Simulation summary

## clean α-Al₂O₃(0001), Al atom (in C4H10AlO; bonded to O and C, and to 3 O of the surface) of reacted AlMe2(OiPr) (split into C4H10AlO (on Al and O) and CH3 (on Al)), surface coverage 0.73 nm⁻²
HSE06 ΔSCF on r²SCAN+rVV10 geometries results
remark: its lab check passed, but had no case like this; its calibration, in a metal, may not carry over; other products may be lower
EB(Al 2p3/2) (adsorbate-free surface E_vac = 0, calibrated to one experimental line): 79.95 eV